Simulation summary

Within PBEsol, Mn₃Pt(111) (#221) (d_slab = 6.2 Å) (remark: doubtful) is found to have a net magnetization of 0.6 Bohr magnetons per atom. Within HSE06, TiIrGe(112̄0) (#187) (d_slab = 8.5 Å) (remark: doubtful: it includes the strain energy of another functional's geometry) is found to have a surface formation energy of 2.2 J/m2.